compound, space group, case, functional, remark, result
cyclo[C(CHCH3)CHCHCHCH] adsorbed on Al/Ni-terminated NiAl(110), -, -, RPBE//rev-vdW-DF2, the same calculation in rev-vdW-DF2 missed its lab check, adsorption energy (negative if bound) 0.28 eV; formation energy (against CH4(g) and H2(g)) 9.32 eV
supported Au_4 cluster on the θ-TaN(0001) surface with a complete NH layer in the next N positions, -, "most stable configuration found, no reaction with the surface", RPBE, "the same calculation in r2SCAN+rVV10 missed its lab check; a larger cell may hold a lower, longer shape; an idealized termination", binding energy per atom against isolated adatoms (positive if bound) 0.75 eV; energy to detach one atom as an isolated adatom 0.83 eV; energy per atom relative to the bulk metal 0.94 eV; binding energy per atom against free atoms (positive if bound) 1.51 eV; energy to split into adsorbed clusters of 2 and 2 atoms 1.10 eV
gas-phase dissociative electron attachment e⁻ + W(CO)4(SMe2) → W(CO)3(SMe2)⁻ + CO, -, -, r2SCAN-D4//ωB97X-D3(BJ), not checked against measurements, thermochemical threshold energy at 0 K 0.72 eV
TaSi2, P6222, "dissolved W, rich limits set by the pure elements or spontaneous vacancies, ignoring other compounds", RPBE on r2SCAN geometries, the same calculation in r2SCAN missed its lab check; this route is in doubt, "equilibrium activation energy of diffusion by Ta vacancies, from its most stable site (Ta-rich) 8.29 eV; equilibrium activation energy of diffusion by Ta vacancies, from its most stable site (Si-rich) 6.95 eV"
wurtzite ZnO, P63mc, "Ni on Zn's site, charge +1, 3 unpaired electrons, no free-carrier scattering, 1e20 defects/cm³", r2SCAN + T-matrix and Boltzmann transport, this method missed its lab check on dopants that give free carriers; the defect's scattering is probably a little low; leaves out scattering by the defect's spin or reorientation, lattice thermal conductivity at 300 K (perpendicular to c) 42.9 W/(m K); lattice thermal conductivity at 300 K (along c) 47.1 W/(m K)
cubic diamond (carbon), -, "boron in an interstitial position (B_i), defects of charge -1, ignoring scattering from mobile carriers", PBEsol (partly with r2SCAN force constants) + T-matrix and Boltzmann transport, "the same calculation in r2SCAN missed its lab check on dopants that give free carriers; from a small supercell, whose images affect the defect strongly", lattice thermal conductivity at 300 K (1e17 defects/cm³) 2300 W/(m K); lattice thermal conductivity at 300 K (1e18 defects/cm³) 2210 W/(m K); lattice thermal conductivity at 300 K (1e19 defects/cm³) 1670 W/(m K); lattice thermal conductivity at 300 K (1e20 defects/cm³) 800 W/(m K); lattice thermal conductivity at 300 K (1e21 defects/cm³) 321 W/(m K)
surface reaction CH2NH_ads → CH2_ads + NH_ads at the Co/Si-terminated (100) surface of CoSi, -, -, harmonic transition-state theory on r2SCAN+rVV10//rev-vdW-DF2, the same calculation in rev-vdW-DF2 missed its lab check on barriers; the energy of spin polarization is rev-vdW-DF2's; the slab's lower magnetic state isn't used, "log10 of the forward rate constant in s⁻¹ (200 °C) -1.8; log10 of the forward rate constant in s⁻¹ (300 °C) 0.9; log10 of the forward rate constant in s⁻¹ (400 °C) 2.8; log10 of the backward rate constant in s⁻¹ (300 °C, per site at unit coverages) 3.1; log10 of the reaction probability per collision from the gas (300 °C) 0.0"
gaseous BCl2(StBu), -, -, PBE0-D3(BJ), -, dipole moment 2.88 D; HOMO energy -7.66 eV; calculated HOMO-LUMO gap 6.52 eV; zero-point energy 342.8 kJ/mol; standard entropy at 298 K 415 J/(mol K); harmonic wavenumber of the strongest infrared band 917 cm-1
*SiCl2N(CH3)2 → *N(CH3)2 + *SiCl2 on the Si-terminated (111) facet of C54-TiSi2, -, -, harmonic transition-state theory on RPBE//rev-vdW-DF2, -, "log10 of the forward rate constant in s⁻¹ (200 °C) 8.2; log10 of the forward rate constant in s⁻¹ (300 °C) 9.2; log10 of the forward rate constant in s⁻¹ (400 °C) 9.9; log10 of the backward rate constant in s⁻¹ (300 °C, per site at unit coverages) 11.9"
reaction Ru(dmpd)2* → Ru(CH3C(CH)CHC(CH2)CH3)(dmpd)* + H* on Ru(0001) precovered with 10.1 H per nm², -, "1.59 nm² cell, dmpd: 2,4-dimethylpentadienyl", harmonic transition-state theory on rev-vdW-DF2, "this method missed its lab check on clean surfaces' barriers; the barrier may be too high, as the path starts above the reactants' lowest state; the search may have missed a lower arrangement of the layer; only an estimate, as no saddle converged; may be too fast, as any rise to the separated fragments isn't counted", log10 of the forward rate constant in s⁻¹ (200 °C) 9.4; log10 of the forward rate constant in s⁻¹ (300 °C) 9.9; log10 of the forward rate constant in s⁻¹ (400 °C) 10.3
"amorphous mixed oxide of indium, gallium and zinc in the atomic proportions 5:1:3", -, "O atom (bonded to 2 In and 2 Zn; 2.66 Å from the defect) at an O vacancy holding one H (charge +1; as H on metal; the missing O was bonded to 2 In and 1 Zn; nearest metals In at 2.1 Å, In at 2.1 Å, Zn at 2.2 Å, In at 3.2 Å and Zn at 3.2 Å)", r²SCAN, such values missed their lab check; a learned potential made the glass, quadrupole coupling C_Q of ¹⁷O 3.39 MHz; field-gradient asymmetry η 0.76
gas-phase reaction TeEt2 → TeHEt + C2H4, -, -, ωB97M(2)//PBE0-D3(BJ), not checked against measurements, activation enthalpy at 298 K (one step) 255.2 kJ/mol
the gas-phase reaction CoCl3 → CoCl2 + Cl, -, -, a collision-limit estimate on ωB97M(2)//PBE0-D3(BJ), not checked against measurements, log10 of an upper bound on the high-pressure rate constant in s⁻¹ (200 °C) -5.0; log10 of an upper bound on the high-pressure rate constant in s⁻¹ (300 °C) -1.4; log10 of an upper bound on the high-pressure rate constant in s⁻¹ (400 °C) 1.1
"amorphous mixed oxide of indium, gallium and zinc in the atomic proportions 3:1:2", -, "Zn atom (bonded to 4 O at 1.93 to 2.00 Å), defect-free quenched configuration #1", r2SCAN with semicore states, such values missed their lab check; a learned potential made the glass, quadrupole coupling C_Q of ⁶⁷Zn 22.8 MHz
amorphous InGaZnO4 (a-InGaZnO4), -, "Ga atom (bonded to 4 O; 3.87 Å from the defect) at an O vacancy holding one H (charge +1; as H on metal; the missing O was bonded to 1 In and 3 Ga; nearest metals Ga at 2.0 Å, Ga at 2.3 Å, Ga at 2.4 Å, In at 2.5 Å and Ga at 3.7 Å)", r²SCAN, "not checked against measurements; a learned potential made the glass; without the cell's charged background, about 0.2 eV higher per unit of positive charge; with the core hole its sign may differ", initial-state Ga 1s binding-energy shift (relative to its element's mean in the defect-free film) 0.19 eV; initial-state Ga 1s binding-energy shift (relative to the same atom without the defect) 0.03 eV
dissociation of gas-phase CH2Cl2⁺ into CH2Cl⁺ and Cl, -, -, ωB97M-V//ωB97X-D3(BJ), not checked against measurements, dissociation energy at 0 K 1.06 eV
Ca-doped polar orthorhombic Hf0.5Zr0.5O2 (Pca2₁) with Ca on 3.12% of cation sites and charge-compensating vacancies on 1.56% of O sites, -, "film orientation (111), biaxial strain +1%, alloy model: one Zr16Hf15CaO63 SQS, domain state: single, tensor axes: 1 = long axis, 3 = P direction from the fluorite reference", r2SCAN+rVV10, not checked against measurements, elastic constant C44 84 GPa; elastic constant C55 78 GPa; elastic constant C66 113 GPa
the aqueous reaction HCl + SiH2(GeH3)2 → SiH2Cl(GeH3) + GeH4, -, "undissociated molecules at 1 mol/L in pure water, no explicit solvent", r2SCAN-D4/SMD//B3LYP-D4, checked against only a few measurements, Gibbs energy of reaction at 25 °C -64.9 kJ/mol
ZnI⁻ → I⁻ + Zn (gas phase), -, -, ωB97M-V//ωB97X-D3(BJ), not checked against measurements, dissociation energy at 0 K 0.39 eV
L12 trinickel aluminide, -, -, optB88-vdW//rev-vdW-DF2, not checked against measurements, harmonic free energy of formation at 200 °C -0.432 eV/atom; harmonic free energy of formation at 300 °C -0.431 eV/atom; harmonic free energy of formation at 400 °C -0.430 eV/atom
"Ga,Sc-codoped m-Hf0.5Zr0.5O2 (P21/c), 6.25% Ga and 6.25% Sc per cation site, compensating V_O on 3.12% of O sites", -, "stress-free, Hf14Zr14Ga2Sc2O62 SQS supercell, one configuration", HSE06 on r2SCAN+rVV10 geometries, not checked against measurements; a more distorted form of the stress-free polar phase is lower, highest filled level relative to the polar Pca21 phase's (aligned at the anions) -0.01 eV; lowest empty level relative to the polar Pca21 phase's (aligned at the anions) -0.03 eV
"Mg–Mn pair (neutral atoms, isolated)", -, "lowest-energy electronic solution found, head-on encounter, energy as ECM", scalar-relativistic r2SCAN, not checked against measurements, distance of closest approach (at 1 eV) 2.151 Å; distance of closest approach (at 3 eV) 1.849 Å; distance of closest approach (at 10 eV) 1.456 Å; distance of closest approach (at 30 eV) 1.166 Å; distance of closest approach (at 100 eV) 0.890 Å; distance of closest approach (at 300 eV) 0.637 Å
bare Cu(100), -, "ordered monolayer of the sulfonic acid C18H38O3S (R-SO3H → RSO3* + ½ H2, R = octadecyl), 5.26 molecules per nm², 2 per cell", rev-vdW-DF2, -, number of gauche bonds in the tails 0 per cell; mean number of bonds to the surface 3 per molecule; mean bond length from the molecule's O to the surface's Cu 2.09 Å
gas-phase reaction Hf(CH3O)(MeCp)2(CH3) + cyclo[CH2SiH2CH2SiH2] → Hf(CH2SiH2CH2SiH2CH3)(CH3O)(MeCp)2, -, second reactant: a molecular model of a carbosilane ring of two Si; surface modeled: a low-k organosilicate, transition-state theory with Eckart tunneling on PBE0-D3(BJ)//ωB97X-D3(BJ), "not checked against measurements; another of the model's groups binds in the highest saddle, which may lie too low", "log10 of the rate constant in cm³ molecule⁻¹ s⁻¹ (100 °C, high-pressure limit) -41.5; log10 of the rate constant in cm³ molecule⁻¹ s⁻¹ (200 °C, high-pressure limit) -36.4; log10 of the rate constant in cm³ molecule⁻¹ s⁻¹ (300 °C, high-pressure limit) -33.0; log10 of the rate constant in cm³ molecule⁻¹ s⁻¹ (400 °C, high-pressure limit) -30.6"